- Ga4In5Sn2 (C2/m): DFT (r2SCAN) plasma frequency 6.15 eV, rms Fermi velocity 9.59 ×10⁵ m/s, resistivity times mean free path 13.5 ×10⁻¹⁶ Ω m², lowest plasma frequency 4.71 eV, highest plasma frequency 6.81 eV, resistivity times mean free path along best axis 11.1 ×10⁻¹⁶ Ω m²
- ScPt5Ge (P4/mmm): DFT (r2SCAN) plasma frequency 4.37 eV, rms Fermi velocity 6.21 ×10⁵ m/s, resistivity times mean free path 18.4 ×10⁻¹⁶ Ω m², lowest plasma frequency 3.69 eV, highest plasma frequency 4.68 eV, resistivity times mean free path along best axis 15.8 ×10⁻¹⁶ Ω m²
- Heusler Co2FeGe (Fm-3m): DFT (r2SCAN) plasma frequency 5.92 eV, rms Fermi velocity 10.1 ×10⁵ m/s, resistivity times mean free path 14.3 ×10⁻¹⁶ Ω m², spin polarisation of current 100 %
- Cu4Ni3Zn2 (C2/m): DFT (r2SCAN) plasma frequency 6.00 eV, rms Fermi velocity 5.63 ×10⁵ m/s, resistivity times mean free path 8.09 ×10⁻¹⁶ Ω m², lowest plasma frequency 5.89 eV, highest plasma frequency 6.12 eV, resistivity times mean free path along best axis 7.49 ×10⁻¹⁶ Ω m²